DFT results

rev-vdW-DF2 run on Hf/N-terminated HfN(100) with adsorbed HfBr₃ finished: minimum adsorbate–surface Hf–N distance = 2.10 Å, shortest Hf_ads–Hf_surf distance = 3.12 Å, minimum adsorbate–surface Br–Hf distance = 2.76 Å, longest Hf-Br bond length in the adsorbate = 2.72 Å
rev-vdW-DF2 run on Hf(OiPr)4 adsorbed on bare TiN(100), coverage 0.56 per nm², intact finished: shortest Hf-N bond length between adsorbate and surface = 1.99 Å